crystal  space group  system  method  calculated band gap [eV]
Be2SSe  I-42d  at 12 GPa  mBJ+SOC  3.5
In1 Pd1 Sn1  P6$_{3}$mc  -  HISS  0.0
Bi1 La1 O2 Se1  I4mm  -  HISS  2.6
Br6 Hf1 V1  P-31m  -  rVV10  0.7
Gd1 O1 Si1  C2/m  under uniaxial strain of -1% in the [11-20] direction  r2SCANh  1.2
Al4 Hf1 Zr3  Cm  -  HSEsol  0.0
HfV3Al2C2  P3m1  -  PBEsol  0.0
B4 Ga2 N3 P3  C222  -  CAM-B3LYP  3.9
Ge3 Si1  R3m  -1% (0001) biaxial strain  rMS-RPBEl  0.5
Al1 As6 In5  P3m1  -  r2SCAN+SOC  0.3
Ba1 O7 Te2 Zn1  Ama2  -  optB88-vdW  2.0
Br1 Cl2 K1  R-3m  shear strain of +3% between the [1-100] and [0001] directions  vdW-DF2  1.8